First-principles data

We ran B2GP-PLYP-D3(BJ)//ωB97X-D3(BJ) on the gas-phase dissociative electron attachment e⁻ + Zr(SiMe3)Cl3 → Zr(SiMe3)Cl2⁻ + Cl (remark: not checked against measurements) and found that its thermodynamic energy threshold E$_{thr}$ at 0 K is 3.84 eV. When a C dangling bond (backed by three Si, a C adatom over a second-layer C) near the interface of SiO2 on the polar faces of 4H-SiC (0.5 Å into the amorphous SiO2 from interface 1, the Si face, (0001), of 4H-SiC against SiO2, total charge 0, reaction: C• + H2 → C-H + H) is calculated with HISS + transition-state theory with a kT/h prefactor (remark: one path at one site in one model; the released atom ends up bonded, not free; the same calculation in HSE06 missed its lab check), the log10(k$_f$/s⁻¹) with zero-point energy correction at 125 °C is 5.9, the log10(k$_f$/s⁻¹) with zero-point energy correction at 400 °C is 9.0, the base-10 logarithm of the reverse rate constant (s⁻¹) including zero-point energy at 125 °C is -22.5 and the base-10 logarithm of the reverse rate constant (s⁻¹) including zero-point energy at 400 °C is -7.8. When an F atom (bonded to Mo; F-Mo 1.84 Å; one of 2 alike) of intact adsorbed MoF6 on clean Ir(111) surface (coverage 0.98 × 10¹⁴ cm⁻²) is calculated with r²SCAN ΔSCF on r²SCAN+rVV10 geometries (remark: not checked against measurements; partly dissociated, with a bond stretched by over 18%), the F 1s core-level shift (CLS) from F bound to Mo in gas-phase MoF$_6$ after conversion to the vacuum scale by adding the adsorbate-free surface's work function is -4.23 eV, the F 1s initial-state shift vs. Mo-bound F in MoF$_6$(g), adsorbate-free surface work function added is -1.55 eV and the final-state effect on the F 1s core-electron binding energy shift from F bonded to Mo in gaseous MoF$_6$, with energy scales aligned by adding the adsorbate-free surface's work function is -2.68 eV. We ran HSE06 on r²SCAN geometries on a Zn atom (bonded to 4 O; 2.32 Å from the defect) at interstitial H (charge +1; as a hydroxyl; nearest metals Zn at 2.3 Å, Ga at 2.4 Å, In at 2.5 Å, In at 2.8 Å and Zn at 3.0 Å) in a-InGaZnO$_4$ (cooling rate 3 K/ps) (remark: such values missed their lab check; a learned potential made the glass; includes a lasting rearrangement of the glass; the sign means little, as η is near 1) and found that its ⁶⁷Zn C_Q is 24.4 MHz. When mode I cleavage on (001) in hafnium oxide (HfO$_2$) [P2$_1$/c] (monoclinic baddeleyite phase, a < b < c, β = 100°) is calculated with r²SCAN (remark: this method missed its lab check; leaves out plastic flow and lattice trapping), the lowest mode-I Griffith critical stress intensity K$_G$ among all crack-front directions is 0.92 MPa m^0.5 and the maximum Griffith mode-I fracture toughness over crack-front directions is 0.93 MPa m^0.5. When beryllium substituting for silicon in alpha-quartz silica (total magnetic moment 0 μB for q = 0 and 1 μB for q = -1) is calculated with r²SCAN (remark: the spin is unsure; a lower electronic state was found; such energies were too low in their lab check), the E$_{em}$ for electron capture at q = 0 (vertical, if radiative) is 1.01 eV, the vertical photoionisation energy for electron release from charge state -1 is 6.36 eV, the vertical emission energy for radiative hole capture at charge state -1 is 0.25 eV and the vertical hole photoionization energy of the defect in charge state 0 is 5.60 eV. We ran GGA-PBEsol on the Cu cluster of 3 atoms on β-Si$_3$N$_4$(10$\bar{1}$0) carrying 4.5 NH$_2$/nm² and 4.5 NH/nm² (putative global minimum, unreacted with the surface) (remark: the same calculation in r2SCAN+rVV10 missed its lab check; may include a change of the surface itself) and found that its energy gain per atom on clustering of isolated adatoms (positive if clustering is favorable) is 1.15 eV. We ran PBE0-D3(BJ)//ωB97X-D3(BJ) on an intermediate minimum on the potential energy surface for the gas-phase ligand exchange AlF$_3$ + Al(C$_2$H$_5$)$_3$ → Al(C$_2$H$_5$)F$_2$ + Al(C$_2$H$_5$)$_2$F (singlet state, after bond formation but before bond cleavage) (remark: not checked against measurements) and found that its H − H(separated reactants) at 298 K is -163.1 kJ/mol. We ran PBEsol on rescaled r²SCAN geometries on a substrate-free layer, 0.5 nm thick, parallel to the (001) plane of titanium monosilicide (TiSi) [Pnma] (8 atomic layers thick, both Si/Ti surface layers 1.13 Å above the subsurface Si/Ti layer as cut) (remark: not checked against measurements) and found that its E − E$_{bulk}$ per atom at 0 K is 0.764 eV atom⁻¹ and its energy relative to bulk, normalised to the nominal surface area (T = 0 K) is 2.09 J m-2. We ran ωB97X-D3(BJ) on gaseous Pt(CO)2(NH3)⁺ (doublet, cation of: amminedicarbonylplatinum) and found that its zero-point vibrational energy (ZPVE) is 1.506 eV. When a 5-layer stack of BN in Ab Ca Ab Ba Ac stacking (sites lettered from the bottom, anions in capitals) is calculated with rev-vdW-DF2 (remark: not checked against measurements), the lattice parameter fixed to that of the isolated monolayer is 2.509 angstrom, the E$_b$ per interface is 21.28 meV/Å^2, the electrostatic potential difference (vacuum above minus vacuum below) is 143.1 mV and the out-of-plane 2D polarisation (positive upwards) is 1.267 pC/m. We ran r²SCAN on r²SCAN+rVV10 geometries on intact adsorbed BF3 on clean (100) surface of TiN (coverage 0.86 × 10¹⁴ cm⁻²) and found that its WF after adsorption is 3.46 eV.